crystal; system; functional; remark; log k (base 10, k in s⁻¹) for the surface reaction from the adsorbed state at 400 °C
amorphous SiO2 film surface with an areal OH density of 4.1/nm²; "reaction O-[C4H12NSi]* + MoOF4 → O-MoOF3* + [C4H12NSi]F at a full inhibitor layer of bis(dimethylamino)dimethylsilane (bound by SiMe2(NMe2)2 + H* → SiC4H12N* + C2H7N; 2.1 per nm²), 1.45 nm² cell, gas at 10 Pa"; transition-state theory on optB88-vdW//r²SCAN+rVV10; "not checked against measurements; one patch of a glass that a learned potential made; the slab has a lower form; with estimated vibrations"; -1.9